Calculated properties

According to PET-OMat-S (machine-learned potential), In₄AlAsSb₄ [R3m] has a volume per atom of 34 Å3/atom.
At the r2SCAN+D3(BJ) level, Sn2S3Se [C2/m] shows a volume per atom of 24 Å3/atom.